With r2SCAN, we obtain for the lanthanum copper selenide LaCuSe$_{2}$ [P2$_{1}$/c] a density of 6.40 g/cm^3, a formation energy ΔE$_{cp}$ relative to the most competing phases of -17 meV atom⁻¹ and an energy of cohesion of 4.76 eV/atom. Experimentally, it has a density of 6.65 g/cm³ (monoclinic, X-ray). With r2SCAN, we obtain for the barium calcium osmium silicide BaCa$_{2}$Os$_{4}$Si$_{4}$ [I4mm] a density of 7.86 g/cm^3, an energy of cohesion of 5.73 eV/atom and a DOS at E$_{F}$ of 0.495 per eV per atom. Calculations on the calcium gallium silicide Ca$_{2}$GaSi$_{3}$ [Imm2] with r2SCAN yield a density of 3.14 g/cm^3, a formation energy ΔE$_{cp}$ relative to the most competing phases of 18 meV atom⁻¹, an energy of cohesion of 3.97 eV/atom and a DOS at E$_{F}$ of 0.30 per eV per atom. Calculations on rhombohedral Al$_{4}$C$_{3}$ with r2SCAN yield a density of 2.98 g/cm^3, a formation energy ΔE$_{cp}$ relative to the most competing phases of -220 meV atom⁻¹ and an energy of cohesion of 5.54 eV/atom. When it is measured, the density is 2.95 g/cm³ (D71). Calculations on KTi3N4 [R-3m] with PBEsol yield a density of 4.55 g/cm^3, a formation energy ΔE$_{cp}$ relative to the most competing phases of 24 meV atom⁻¹ and a DOS at E$_{F}$ of 0.30 per eV per atom. Calculations on the calcium lanthanum antimonide CaLaSb$_{2}$ [R$\bar{3}$m] with r2SCAN yield a density of 5.15 g/cm^3, a formation energy ΔE$_{cp}$ relative to the most competing phases of 140 meV atom⁻¹, an energy of cohesion of 3.95 eV/atom and a DOS at E$_{F}$ of 0.86 per eV per atom. With r2SCAN, we obtain for the titanium niobium gallium germanide TiNbGaGe$_{3}$ [C2] a density of 7.39 g/cm^3, an energy of cohesion of 4.64 eV/atom and a DOS at E$_{F}$ of 0.316 per eV per atom. Calculations on SrTa$_{2}$As$_{2}$O$_{9}$ [R$\bar{3}$m] with r2SCAN yield a density of 5.86 g/cm^3, a formation energy ΔE$_{cp}$ relative to the most competing phases of 58 meV atom⁻¹ and an energy of cohesion of 6.01 eV/atom. With r2SCAN, we obtain for the scandium tantalum oxide ScTaO$_{4}$ [C2/m] a density of 5.87 g/cm^3, a formation energy ΔE$_{cp}$ relative to the most competing phases of 29 meV atom⁻¹ and an energy of cohesion of 7.34 eV/atom. With r2SCAN, we obtain for the Ni-Cu-Ag-Al compound NiCu$_{2}$Ag$_{3}$Al$_{2}$ [P4/nmm] a density of 8.33 g/cm^3, a formation energy ΔE$_{cp}$ relative to the most competing phases of 28 meV atom⁻¹, an energy of cohesion of 3.76 eV/atom and a DOS at E$_{F}$ of 0.29 per eV per atom. Calculations on the actinium silver oxide AcAgO$_{3}$ [Pnma] with r2SCAN yield a density of 8.33 g/cm^3, a formation energy ΔE$_{cp}$ relative to the most competing phases of 54 meV atom⁻¹ and an energy of cohesion of 4.92 eV/atom. With r2SCAN, we obtain for WTa2CsTeSe3S2 [Pmm2] a density of 6.48 g/cm^3, a formation energy ΔE$_{cp}$ relative to the most competing phases of 37 meV atom⁻¹, an energy of cohesion of 5.02 eV/atom and a DOS at E$_{F}$ of 0.36 per eV per atom. Calculations on Ca$_{3}$OBr$_{6}$ [P$\bar{3}$] with r²SCAN+rVV10 yield a density of 3.42 g/cm^3, a formation energy ΔE$_{cp}$ relative to the most competing phases of 8 meV atom⁻¹ and an energy of cohesion of 3.89 eV/atom. With r2SCAN, we obtain for CaHfO3 [P42mc] a density of 6.89 g/cm^3, a formation energy ΔE$_{cp}$ relative to the most competing phases of 26 meV atom⁻¹ and an energy of cohesion of 7.02 eV/atom. Calculations on the lithium niobium nickel antimonide Li$_{2}$NbNi$_{5}$Sb$_{2}$ [I4/mmm] with r2SCAN yield a density of 7.19 g/cm^3, a formation energy ΔE$_{cp}$ relative to the most competing phases of 63 meV atom⁻¹, an energy of cohesion of 4.13 eV/atom and a DOS at E$_{F}$ of 0.55 per eV per atom. Calculations on the zirconium nitride Zr$_{11}$N$_{15}$ [C2/m] with r2SCAN yield a density of 5.66 g/cm^3, a formation energy ΔE$_{cp}$ relative to the most competing phases of 81 meV atom⁻¹, an energy of cohesion of 6.87 eV/atom and a DOS at E$_{F}$ of 0.27 per eV per atom.